Computed values

1. Rb3VO2S2 (Fmm2): hybrid DFT (HSE06) calculated minimum direct band gap 3.32 eV
2. Lu2CCl2 (R-3m): r2SCAN+rVV10 electron effective mass for density of states calculations 2.79 m_0, minimum directional electron effective mass 0.34 m_0, CB to CB+1 separation ΔE at the CBM k-point 3.52 eV, m*_DOS,h 4.84 m_0, mh* along the lightest direction 1.62 m_0, effective hole mass mh* along the direction of largest mass 40.82 m_0
3. LiBiSe2 (Fdd2): r2SCAN+D4 average volume per atom 24 Å^3/atom
4. CsSrHTe (P-6m2): DFT (r2SCAN) calculated density 4.16 g/cc, energy relative to competing phases 131 meV per atom, cohesion energy 2.86 eV per atom
5. Na3Cd2TaO6 (C2/m): DFT (r2SCAN) largest principal value of the r2SCAN BTE lattice thermal conductivity tensor at 300 K 4.28 W m⁻¹ K⁻¹, Λ50 at 300 K (phonon BTE, r2SCAN) 37.0 nm, mean κ_lat at 300 K with no phonon–isotope scattering (r2SCAN phonon BTE) 3.83 W m⁻¹ K⁻¹, four-phonon scattering rate of heat-carrying phonons normalized to their total rate at 300 K (Boltzmann equation, r2SCAN functional) 11 %
6. MgHgCd (I4mm): DFT (r2SCAN) E_form -0.1 eV per atom
7. ScRuSb (Pnma): DFT (r2SCAN) average volume per atom 19 Å^3/atom
8. AcB6 (Pm-3m): r2SCAN, from the optical spectrum conduction-electron plasma energy 5.86 eV